Q: What does r2SCAN give for the (100) surface of Zr2Co2Sn (space group P4/mbm) (3.5 Å film)?
A: The mean distance to the nearest neighbour is 2.456 Å, the distance between the film's outermost nuclei is 2.170 Å and the shortest distance between two atoms is 2.418 Å.

Q: What does r2SCAN give for the (100) surface of LaIrGe2Si (space group I4mm) (8.8 Å film)?
A: The mean distance to the nearest neighbour is 2.549 Å, the distance between the film's outermost nuclei is 6.960 Å and the shortest distance between two atoms is 2.317 Å.

Task: estimate the PBEsol result for the (10-10) surface of CePdCd (space group P-62m) (13.1 Å film).
Answer: mean distance to the nearest neighbour 2.833 Å, distance between the film's outermost nuclei 11.47 Å and shortest distance between two atoms 2.754 Å

Task: estimate the r2SCAN result for Al₂CoHf(0 0 1) (space group Cmcm, no. 63) (16.5 Å thick film).
Answer: mean distance to the nearest neighbour 2.454 Å, distance between the film's outermost nuclei 15.68 Å and shortest distance between two atoms 2.376 Å

Task: estimate the PBEsol result for a (110) film of Ta2NbRu2Cu (about 8 Å thick, with Ir for the outermost Ru).
Answer: mean distance to the nearest neighbour 2.578 Å, height between the outermost atoms 6.953 Å and distance from a replaced site to the nearest atom of the rest of the film 2.527 Å

Q: What does r2SCAN give for In₂Ag₄Au₃(0 0 1) (space group C2/m, no. 12) (8.2 Å thick film)?
A: The mean distance to the nearest neighbour is 2.769 Å, the distance between the film's outermost nuclei is 6.717 Å and the shortest distance between two atoms is 2.717 Å.

Q: What does PBEsol give for a (11-20) thin film of BiSnNi (approximately 8 Å thick, indexed in the ordered unit cell, with Pb on the outermost Sn sites)?
A: The mean distance to the nearest neighbour is 2.572 Å, the height between the outermost atoms is 6.931 Å and the distance from a replaced site to the nearest atom of the rest of the film is 2.692 Å.

Q: What does HSE06 give for TiLu₂O₅(0 0 1) (space group Cmcm, no. 63) (15.4 Å thick film)?
A: The mean distance to the nearest neighbour is 1.999 Å, the distance between the film's outermost nuclei is 13.77 Å and the shortest distance between two atoms is 1.772 Å.

Task: estimate the r2SCAN result for Si₅C₃(11-20) (space group P3m1, no. 156) (4.8 Å thick film).
Answer: mean distance to the nearest neighbour 1.817 Å, distance between the film's outermost nuclei 4.014 Å and shortest distance between two atoms 1.759 Å

Task: estimate the r2SCAN result for InAgTi(11-20) (space group P6₃/mmc, no. 194) (4.6 Å thick film).
Answer: mean distance to the nearest neighbour 2.891 Å, distance between the film's outermost nuclei 2.894 Å and shortest distance between two atoms 2.867 Å

Task: estimate the r2SCAN result for Al₃PAs₂(0 1 0) (space group Imm2, no. 44) (6.0 Å thick film).
Answer: mean distance to the nearest neighbour 2.393 Å, distance between the film's outermost nuclei 4.389 Å and shortest distance between two atoms 2.370 Å

Q: What does PBEsol give for a (101) film of LaSc5Zn4 (about 10 Å thick (on the ordered crystal's own axes), with Zr for the outermost Sc)?
A: The mean distance to the nearest neighbour is 2.850 Å, the height between the outermost atoms is 8.964 Å and the distance from a replaced site to the nearest atom of the rest of the film is 2.812 Å.

Q: What does r2SCAN give for ZnHg₃Se₂Te₂(11-20) (space group R3m, no. 160) (11.0 Å thick film)?
A: The mean distance to the nearest neighbour is 2.614 Å, the distance between the film's outermost nuclei is 9.681 Å and the shortest distance between two atoms is 2.425 Å.

Q: What does PBEsol give for a (10-10) thin film of VRbBr₃ (approximately 13 Å thick, with Na on the outermost Rb sites)?
A: The mean distance to the nearest neighbour is 2.727 Å, the height between the outermost atoms is 10.45 Å and the distance from a replaced site to the nearest atom of the rest of the film is 2.904 Å.

Task: estimate the PBEsol result for the (110) surface of IrGe (space group Pnma) (4.5 Å film).
Answer: mean distance to the nearest neighbour 2.424 Å, distance between the film's outermost nuclei 3.386 Å and shortest distance between two atoms 2.376 Å

Task: estimate the r2SCAN result for InPd₂Hf(1 1 0) (space group P4/mmm, no. 123) (4.7 Å thick film).
Answer: mean distance to the nearest neighbour 2.682 Å, distance between the film's outermost nuclei 2.689 Å and shortest distance between two atoms 2.618 Å

Q: What does r2SCAN+rVV10 give for a sheet of CaGe2As2 (space group R-3m) (1 layer)?
A: The mean distance to the nearest neighbour is 2.649 Å, the height between the outermost atoms is 6.482 Å and the lattice constant a is 3.851 Å.

Task: estimate the HSE06 result for BiCa₂F(1 0 0) (space group P4/nmm, no. 129) (11.6 Å thick film).
Answer: mean distance to the nearest neighbour 2.556 Å, distance between the film's outermost nuclei 9.899 Å and shortest distance between two atoms 2.277 Å

Task: estimate the r2SCAN result for IrTaTi₂(1 1 0) (space group P4/mmm, no. 123) (8.7 Å thick film).
Answer: mean distance to the nearest neighbour 2.643 Å, distance between the film's outermost nuclei 6.713 Å and shortest distance between two atoms 2.558 Å

Q: What does PBEsol give for a (111) thin film of Zn₂Pd₆B (approximately 9 Å thick, indexed in the ordered unit cell, with Rh on the outermost Pd sites)?
A: The mean distance to the nearest neighbour is 2.177 Å, the height between the outermost atoms is 6.754 Å and the distance from a replaced site to the nearest atom of the rest of the film is 1.996 Å.

Q: What does r2SCAN give for SnRhLu(10-10) (space group P-62m, no. 189) (13.0 Å thick film)?
A: The mean distance to the nearest neighbour is 2.756 Å, the distance between the film's outermost nuclei is 11.32 Å and the shortest distance between two atoms is 2.684 Å.

Q: What does r2SCAN give for Al₂Cu₂Pt(11-20) (space group P3m1, no. 156) (6.1 Å thick film)?
A: The mean distance to the nearest neighbour is 2.462 Å, the distance between the film's outermost nuclei is 4.257 Å and the shortest distance between two atoms is 2.425 Å.

Task: estimate the r2SCAN result for Cu₂Ag(1 1 0) (space group I4/mmm, no. 139) (9.6 Å thick film).
Answer: mean distance to the nearest neighbour 2.504 Å, distance between the film's outermost nuclei 7.970 Å and shortest distance between two atoms 2.401 Å

Q: What does PBEsol give for the (010) surface of BaVS3 (space group Cmc21) (17.1 Å film)?
A: The mean distance to the nearest neighbour is 2.434 Å, the distance between the film's outermost nuclei is 15.34 Å and the shortest distance between two atoms is 2.185 Å.